Crystal, Symmetry, System, Theory, Remark, Result
rhombohedral TiPt2Al4, R-3m, -, HSE12s, -, calculated band gap 0.0 eV
PbN3Br, Pnma, "C substituting for N (site 3 of 3), 1 in 24", r2SCAN, -, calculated widest gap near the Fermi level 1.778 eV; calculated gap between filled and empty levels 0.774 eV
Ti3Fe2Pd, -, "(110)-oriented film, about 8 Å thick (on the ordered crystal's own axes)", HSE06, -, density of states within about 0.2 eV of the Fermi level 0.543 states/eV per atom
monoclinic Na2UO3(010) surface, C2/m, 5.1 Å film, r2SCAN, -, largest spin moment on one atom 1.191 μB
SrAu2AgZn2, P-3m1, "(10-10) surface, 7.7 Å film", optB88-vdW, -, surface energy 1.2 J/m2
hexagonal BaPt2Au3, P6/mmm, "neutral Ba vacancy (VBa), 36-atom cell, from the pure elements", r2SCAN, doubtful: two programs disagree under PBEsol, formation energy 4.9 eV
orthorhombic La4Au3Pb, Pmm2, -, vdW-DF3-opt1, -, density of states within about 0.4 eV of the Fermi level 1.016 states/eV per atom
BaSrCo4O6, C2/m, -, r2SCAN, "doubtful: the cells may differ in a second way, such as a distortion that only some of them made, so their differences needn't come from the stated change", calculated band gap 0.3 eV
monoclinic Mg3Cd2HgTe6, Cm, -, PBEsol+D3(BJ), -, calculated widest gap near the Fermi level 0.896 eV; calculated gap between filled and empty levels 0.896 eV
rhombohedral HfTiSnS6, R3, "two-dimensional (2D) nanosheet, 1 layer", r2SCAN+D3(BJ), doubtful, mean electron effective mass 0.56 m_e
rhombohedral Mg2Sc2Ag3(10-11) surface, R-3m, 8.1 Å film, r2SCAN, -, work function 3.5 eV
Cu2NiIn, P4/nmm, -, SOGGA11, -, density of states within about 0.4 eV of the Fermi level 0.435 states/eV per atom
La3Au8Al3, P-1, -, r2SCAN+SOC, -, density of states within about 0.4 eV of the Fermi level 0.472 states/eV per atom
Ta3Pd, Pm-3n, "Au substituting for Pd, 1 in 8", r2SCAN, -, density of states within about 0.4 eV of the Fermi level 0.977 states/eV per atom
ZnSiO3, Ibam, "Co substituting for Si, 1 in 8", AM05, doubtful: it includes the strain energy of another functional's geometry, substitution energy 6.9 eV
rhombohedral La2NiTiO6, R-3, "neutral O vacancy (VO), 30-atom cell, from the pure elements", HSE06, not the ground state; doubtful: it includes the strain energy of another functional's geometry, formation energy 5.5 eV